Computed values

Compound	System	Method	Remark	ETS relative to the gas-phase reactant [eV]
CpRu(CO)2Et* → CpRu(CO)2(CHCH3)* + H* on Ru(0001) with 5.0 C2H5 per nm² preadsorbed	lateral cell area: 1.59 nm²	rev-vdW-DF2	this method missed its lab check on clean surfaces' barriers; the layer rearranges into a higher form than its reference, and a lower one may exist; the search may have missed a lower arrangement of the layer; any barrier to entering the layer is left out	-0.54
reaction (CH3)2NNH2* → N(CH3)2* + NH2* on Mo(110) precovered with 4.5 N(CH3)2 per nm²	lateral cell area: 1.12 nm²	rev-vdW-DF2	this method missed its lab check on clean surfaces' barriers; the layer rearranges into a higher form than its reference, and a lower one may exist; any barrier to entering the layer is left out; only an estimate, as no saddle converged	0.13
reaction Rh(acac)(cod)* → Rh(cyclo[CH2CH2CHCHCH2CHCHCH])(acac)* + H* on Rh(211) precovered with 11.2 H per nm²	1.78 nm² cell, acac: acetylacetonate, cod: 1,5-cyclooctadiene	optB88-vdW//rev-vdW-DF2	the same calculation in rev-vdW-DF2 missed its lab check on clean surfaces' barriers; any barrier to entering the layer is left out	-1.09
reaction Ir(MeCp)(cod)* → Ir(cyclo[C(CH2)CHCHCHCH])(cod)* + H* on Ir(111) precovered with 3.7 NH per nm²	1.61 nm² cell, cod: 1,5-cyclooctadiene	r²SCAN+rVV10//rev-vdW-DF2	the same calculation in rev-vdW-DF2 missed its lab check on clean surfaces' barriers; the layer has a lower arrangement that the search missed; the search may have missed a lower arrangement of the layer; any barrier to entering the layer is left out	-0.21